Computed values

NaGe$_2$N$_3$ [Cmc2$_1$], start: r²SCAN by GW (G₀W₀@r²SCAN) => computed band gap 4.39 eV
La$_2$AlGe$_2$ [C2/c] by r²SCAN+rVV10 => compression modulus 73 GPa
hexagonal VSi$_2$ by DFT-r2SCAN => mean E$_{vac}$ for a set of vacancies 2.15 eV
Sc$_2$V$_2$O$_7$ [Fd$\bar{3}$m] by r²SCAN+U => cell volume per atom 10.3 Å³/atom